Calculated properties

According to DFT-r2SCAN, Be<sub>3</sub>Al<sub>3</sub>C<sub>3</sub>N (space group R-3m, rhombohedral) has a magnetic moment of 0.00 μB/atom. At the DFT-r2SCAN level, Li<sub>2</sub>Sr<sub>2</sub>SbP (space group P-6m2, hexagonal) shows an optical dielectric constant calculated with r2SCAN of 7.75. According to DFT-r2SCAN, LaMgGeH (space group P-6m2) has an E<sub>f</sub> of -0.75 eV per atom. At the r2SCAN+D4 with independent particles and HSE06's gap level, NbOBr<sub>2</sub> (space group P-1, triclinic) shows a variation of the optical absorption onset with polarisation of 1.39 eV. At the Boltzmann equation in r2SCAN level, LuAuO2 (space group R-3m) (temperature: 300) shows a κ<sub>l</sub>,avg at T = 300 K (r²SCAN) of 7.6 W/m·K, a lattice thermal conductivity along the least conductive direction at 300 K (BTE, r2SCAN) of 6.01 W/m·K, a ratio of maximum to minimum directional lattice thermal conductivity at 300 K from the Boltzmann transport equation with the r2SCAN functional of 1.40, a mean relative spectral width of the phonon modes at 300 K from Boltzmann transport theory at the r²SCAN level of 3.6 % and a coherence fraction κ<sub>C</sub>/(κ<sub>P</sub> + κ<sub>C</sub>) at 300 K from r2SCAN BTE calculations of 2 %. At the G0W0@r2SCAN (without spin-orbit coupling, for such light atoms) level, BN (space group P-6m2, hexagonal) shows a calculated spin-orbit-corrected G0W0 minimum direct gap of 6.82 eV and a calculated offset of the smallest direct gap above the band gap in G0W0 with SOC of 0.26 eV. At the r2SCAN+rVV10 level, TiSn<sub>6</sub>F<sub>16</sub> (titanium tin fluoride) (space group C2/c, monoclinic) shows a magnetic moment of 0.00 μB/atom. According to r2SCAN+rVV10, InGaS<sub>3</sub> (indium gallium sulfide) (space group Ama2, orthorhombic) has a magnetic moment of 0.00 μB/atom.